1. aqueous conversion of [Ca(H2O)9]²⁺ (tricapped trigonal prismatic, singlet) to [Ca(H2O)8]²⁺ (square antiprismatic, singlet), balanced by liquid water: PBE0-D3(BJ)/SMD//B3LYP-D4 with no outer waters (remark: not checked against measurements) change in standard Gibbs free energy at 25 °C -20.8 kJ/mol
2. aqueous conversion of [MoO2(H3SiO4)(OH)(H2O)2] (distorted octahedral, singlet, ligand bound by 1 O, protonated at O ×3) to [MoO2(H3SiO4)(OH)] (tetrahedral, singlet, ligand bound by 1 O, protonated at O ×3), balanced by liquid water; ligand, in any protonation state: silicate: r2SCAN-D4/SMD//B3LYP-D4 with no outer waters (remark: not checked against measurements) change in standard Gibbs free energy at 25 °C -3.7 kJ/mol
3. aqueous conversion of [LaF3(H2O)5] (distorted dodecahedral, singlet) to [LaF3(H2O)2] (square pyramidal, singlet), balanced by liquid water: PBE0-D3(BJ)/SMD//B3LYP-D4 with no outer waters (remark: not checked against measurements) change in standard Gibbs free energy at 25 °C -24.9 kJ/mol
4. aqueous conversion of [MoO3(C2H4NO2)(H2O)]⁻ (distorted octahedral, singlet, ligand bound by 1 amine N and 1 carboxyl O) to [MoO2(C2H4NO2)(OH)2]⁻ (octahedral, singlet, ligand bound by 1 amine N and 1 carboxyl O), balanced by liquid water; ligand, in any protonation state: glycinate: ωB97M-V/SMD//B3LYP-D4 with no outer waters (remark: not checked against measurements) change in standard Gibbs free energy at 25 °C 5.8 kJ/mol
5. aqueous conversion of [Ga(C2H8N2)2(H2O)2]³⁺ (octahedral, singlet, ligand bound by 4 amine N) to [Ga(C2H8N2)(C2H9N2)(OH)(H2O)]³⁺ (trigonal bipyramidal, singlet, ligand bound by 3 amine N, protonated at amine N), balanced by liquid water; ligand, in any protonation state: ethylenediamine: LC-ωPBE-D3(BJ)/SMD//B3LYP-D4 with no outer waters (remark: not checked against measurements) change in standard Gibbs free energy at 25 °C 21.0 kJ/mol
6. aqueous conversion of [Pb(C6H4O2)(H2O)2] (distorted seesaw, singlet, ligand bound by 2 phenolic O) to [Pb(C6H4O2)] (bent, singlet, ligand bound by 2 phenolic O), balanced by liquid water; ligand, in any protonation state: catecholate: LC-ωPBE-D3(BJ)/SMD//B3LYP-D4 with no outer waters (remark: not checked against measurements) change in standard Gibbs free energy at 25 °C -4.1 kJ/mol
7. aqueous conversion of [Ca(C4H4O6)(H2O)5] (dodecahedral, singlet, ligand bound by 2 alcohol OH and 1 carboxyl O, protonated at coordinated alcohol O ×2) to [Ca(C4H4O6)(H2O)5] (capped trigonal prismatic, singlet, ligand bound by 2 carboxyl O, protonated at alcohol O ×2), ligand, in any protonation state: L-tartrate: ωB97M-V/SMD//B3LYP-D4 with 12 explicit outer waters and a learned potential's vibrations (remark: not checked against measurements; unsure by about 10 kJ/mol) change in standard Gibbs free energy at 25 °C 34.0 kJ/mol
8. aqueous conversion of [Sn(OH)2(H2O)] (distorted trigonal pyramidal, singlet) to [Sn(OH)2(H2O)2] (seesaw, singlet), balanced by liquid water: LC-ωPBE-D3(BJ)/SMD//B3LYP-D4 with no outer waters (remark: not checked against measurements) change in standard Gibbs free energy at 25 °C 12.0 kJ/mol
9. aqueous conversion of [Co(C2H6O7P2)(H2O)4]⁺ (octahedral, singlet, ligand bound by 2 phosphoryl O, protonated at alcohol O and phosphoryl O ×2) to [Co(C2H6O7P2)(H2O)3]⁺ (octahedral, quintet, ligand bound by 1 alcohol O and 2 phosphoryl O, protonated at phosphoryl O ×3), balanced by liquid water; ligand, in any protonation state: 1-hydroxyethane-1,1-diphosphonate: ωB97M-V/SMD//B3LYP-D4 with no outer waters (remark: not checked against measurements) change in standard Gibbs free energy at 25 °C 6.1 kJ/mol
10. aqueous conversion of [NbO(C2H4NO2)(OH)2(H2O)] (distorted octahedral, singlet, ligand bound by 1 amine N and 1 carboxyl O) to [NbO(C2H4NO2)(OH)2] (square pyramidal, singlet, ligand bound by 1 amine N and 1 carboxyl O), balanced by liquid water; ligand, in any protonation state: glycinate: r2SCAN-D4/SMD//B3LYP-D4 with no outer waters (remark: not checked against measurements) change in standard Gibbs free energy at 25 °C 11.1 kJ/mol
11. aqueous conversion of [Hf(H2PO2)(OH)3(H2O)2] (distorted octahedral, singlet, ligand bound by 1 O) to [Hf(H2PO2)(OH)3(H2O)3] (pentagonal bipyramidal, singlet, ligand bound by 1 O), balanced by liquid water; ligand, in any protonation state: hypophosphite: PBE0-D3(BJ)/SMD//B3LYP-D4 with no outer waters (remark: not checked against measurements) change in standard Gibbs free energy at 25 °C 32.6 kJ/mol
12. aqueous conversion of [Sn(C2H3N3)(OH)(H2O)2]⁺ (distorted seesaw, singlet, ligand bound by 1 ring N, protonated at ring N) to [Sn(C2H3N3)(OH)(H2O)3]⁺ (square pyramidal, singlet, ligand bound by 1 ring N, protonated at ring N), balanced by liquid water; ligand, in any protonation state: 1,2,4-triazole: LC-ωPBE-D3(BJ)/SMD//B3LYP-D4 with no outer waters (remark: not checked against measurements) change in standard Gibbs free energy at 25 °C 14.8 kJ/mol
13. aqueous conversion of [Sn(C6H6O7)(OH)2(H2O)2] (distorted octahedral, singlet, ligand bound by 1 alcohol O and 1 carboxyl O, protonated at carboxyl O ×2) to [Sn(C6H5O7)(OH)(H2O)2] (octahedral, singlet, ligand bound by 1 alcohol O and 2 carboxyl O, protonated at carboxyl O), balanced by liquid water; ligand, in any protonation state: citrate: PBE0-D3(BJ)/SMD//B3LYP-D4 with no outer waters (remark: not checked against measurements) change in standard Gibbs free energy at 25 °C -1.3 kJ/mol
14. aqueous conversion of [Cu(NO3)(OH)(H2O)3] (square pyramidal, doublet, ligand bound by 1 O) to [Cu(NO3)(OH)(H2O)2] (square planar, doublet, ligand bound by 1 O), balanced by liquid water; ligand, in any protonation state: nitrate: r2SCAN-D4/SMD//B3LYP-D4 with no outer waters (remark: not checked against measurements) change in standard Gibbs free energy at 25 °C 4.9 kJ/mol
15. the aqueous conversion of [Cu(NH2OH)(OH)(H2O)3]⁺ (square pyramidal, doublet, ligand bound by 1 amine N, protonated at O on N) to [Cu(NH2OH)(OH)(H2O)2]⁺ (square planar, doublet, ligand bound by 1 amine N, protonated at O on N), balanced by liquid water; ligand, in any protonation state: hydroxylamine: r2SCAN-D4/SMD//B3LYP-D4 with no outer waters (remark: not checked against measurements) change in standard Gibbs free energy at 25 °C 10.8 kJ/mol
16. aqueous conversion of [Ta(C7H5O2)(OH)4(H2O)] (distorted octahedral, singlet, ligand bound by 1 carboxyl O) to [Ta(C7H5O2)(OH)4] (octahedral, singlet, ligand bound by 2 carboxyl O), balanced by liquid water; ligand, in any protonation state: benzoate: ωB97M-V/SMD//B3LYP-D4 with no outer waters (remark: not checked against measurements) change in standard Gibbs free energy at 25 °C 7.0 kJ/mol